Computed values

With DFT-r2SCAN, we obtain for interstitial O in Pd6SnSb [P4/mmm] a binding energy for single-O insertion of -0.39 eV, a partial atomic volume of a single added O atom of 16.1 Å3 and a total magnetic moment of the cell with one extra O atom relative to the pristine cell of 0.00 Bohr magnetons. With DFT-r2SCAN, we obtain for interstitial O in Hf5Ga3 [P6_3/mcm, No. 193] a binding energy for single-O insertion of 5.71 eV, a partial atomic volume of a single added O atom of -3.6 Å3 and a total magnetic moment of the cell with one extra O atom relative to the pristine cell of -1.39 Bohr magnetons. Calculations on interstitial O in BaDyFe4O7 [P1] with r2SCAN+U (remark: 4f moments left out) yield a binding energy for single-O insertion of 2.41 eV, a partial atomic volume of a single added O atom of 6.1 Å3, a total magnetic moment of the cell with one extra O atom relative to the pristine cell of 0.00 Bohr magnetons and an absolute value of the volume change upon addition of a single oxygen atom of 6.15 Å3. With DFT-r2SCAN, we obtain for the O self-interstitial in B2O3-I a binding energy for single-O insertion of -2.36 eV, a partial atomic volume of a single added O atom of 19.3 Å3 and a total magnetic moment of the cell with one extra O atom relative to the pristine cell of 0.00 Bohr magnetons. Calculations on interstitial O in Sc3GeN2 [P6_3/mmc, No. 194] with DFT-r2SCAN yield a binding energy for single-O insertion of 3.03 eV, a partial atomic volume of a single added O atom of 9.3 Å3 and a total magnetic moment of the cell with one extra O atom relative to the pristine cell of 0.00 Bohr magnetons. Calculations on interstitial O in CrN2 [P63/mmc] with DFT-r2SCAN yield a binding energy for single-O insertion of -4.89 eV, a partial atomic volume of a single added O atom of 13.9 Å3 and a total magnetic moment of the cell with one extra O atom relative to the pristine cell of 0.00 Bohr magnetons. With DFT-r2SCAN, we obtain for interstitial O in Pd6Ag3Te [P2_1/m, No. 11] a binding energy for single-O insertion of -0.47 eV, a partial atomic volume of a single added O atom of 10.9 Å3 and a total magnetic moment of the cell with one extra O atom relative to the pristine cell of 0.00 Bohr magnetons. Calculations on the O self-interstitial in γ-Ba4Ta2O9 [P6_3/m, No. 176] with DFT-r2SCAN yield a binding energy for single-O insertion of -0.27 eV, a partial atomic volume of a single added O atom of 2.1 Å3 and a total magnetic moment of the cell with one extra O atom relative to the pristine cell of 0.00 Bohr magnetons. Calculations on interstitial O in Al8Ge [I4/mmm, No. 139] with revTPSS (remark: sensitive to the k-mesh) yield a binding energy for single-O insertion of 3.52 eV. Calculations on the O self-interstitial in HgCd5O6 [C2/m, No. 12] with DFT-r2SCAN yield a binding energy for single-O insertion of -1.31 eV, a partial atomic volume of a single added O atom of 15.4 Å3 and a total magnetic moment of the cell with one extra O atom relative to the pristine cell of 0.00 Bohr magnetons. With DFT-r2SCAN, we obtain for interstitial O in HfZr5C4 [C2/m] a binding energy for single-O insertion of 6.58 eV, a partial atomic volume of a single added O atom of -2.3 Å3 and a total magnetic moment of the cell with one extra O atom relative to the pristine cell of 0.00 Bohr magnetons. With MS2, we obtain for interstitial O in BaMg3Ga2 [C2/m, No. 12] a binding energy for single-O insertion of 3.76 eV, a partial atomic volume of a single added O atom of 10.8 Å3 and a total magnetic moment of the cell with one extra O atom relative to the pristine cell of 0.00 Bohr magnetons. With DFT-r2SCAN, we obtain for interstitial O in NbP [I4_1md, No. 109] a binding energy for single-O insertion of 1.49 eV, a partial atomic volume of a single added O atom of 9.3 Å3 and a total magnetic moment of the cell with one extra O atom relative to the pristine cell of 0.00 Bohr magnetons. Calculations on interstitial O in Zr6TlAl [P4/mmm, No. 123] with DFT-r2SCAN yield a binding energy for single-O insertion of 5.02 eV, a partial atomic volume of a single added O atom of 4.8 Å3 and a total magnetic moment of the cell with one extra O atom relative to the pristine cell of 0.00 Bohr magnetons. Calculations on interstitial O in Zr6CoSb2 [P-62m, No. 189] with DFT-r2SCAN yield a binding energy for single-O insertion of 4.44 eV, a partial atomic volume of a single added O atom of 9.6 Å3 and a total magnetic moment of the cell with one extra O atom relative to the pristine cell of 0.00 Bohr magnetons. With DFT-r2SCAN, we obtain for interstitial O in YGe64 [P-43m, No. 215] (remark: with the framework broken) a binding energy for single-O insertion of 2.54 eV. With DFT-r2SCAN, we obtain for interstitial O in Fe5SiB2 [I4/mcm] a binding energy for single-O insertion of -0.28 eV, a partial atomic volume of a single added O atom of 8.6 Å3 and a total magnetic moment of the cell with one extra O atom relative to the pristine cell of 0.83 Bohr magnetons. Calculations on interstitial O in Fe5Ge [P-3m1, No. 164] with DFT-r2SCAN (remark: with a doubt in its output) yield a binding energy for single-O insertion of 0.77 eV. With DFT-r2SCAN, we obtain for interstitial O in Zr3Ge [P4_2/n, No. 86] a binding energy for single-O insertion of 5.10 eV, a partial atomic volume of a single added O atom of 6.3 Å3 and a total magnetic moment of the cell with one extra O atom relative to the pristine cell of 0.18 Bohr magnetons. With DFT-r2SCAN, we obtain for interstitial O in NiCu3 [Pm-3m, No. 221] a binding energy for single-O insertion of 0.30 eV, a partial atomic volume of a single added O atom of 10.9 Å3 and a total magnetic moment of the cell with one extra O atom relative to the pristine cell of 0.00 Bohr magnetons. With DFT-r2SCAN, we obtain for interstitial O in Ti2V2C3 [C2/m, No. 12] a binding energy for single-O insertion of 3.72 eV, a partial atomic volume of a single added O atom of 0.9 Å3 and a total magnetic moment of the cell with one extra O atom relative to the pristine cell of 0.00 Bohr magnetons. With DFT-r2SCAN, we obtain for interstitial O in Pd9Si2 [Pnma, No. 62] a binding energy for single-O insertion of 0.10 eV, a partial atomic volume of a single added O atom of 14.5 Å3 and a total magnetic moment of the cell with one extra O atom relative to the pristine cell of 0.00 Bohr magnetons. Calculations on interstitial O in Mn3Sn2Ge [P6/mmm, No. 191] with DFT-r2SCAN yield a binding energy for single-O insertion of 1.49 eV, a partial atomic volume of a single added O atom of 7.7 Å3 and a total magnetic moment of the cell with one extra O atom relative to the pristine cell of 1.85 Bohr magnetons. Calculations on interstitial O in Ni3Cu [I4/mmm, No. 139] with DFT-r2SCAN yield a binding energy for single-O insertion of -0.15 eV, a partial atomic volume of a single added O atom of 10.5 Å3 and a total magnetic moment of the cell with one extra O atom relative to the pristine cell of 0.71 Bohr magnetons.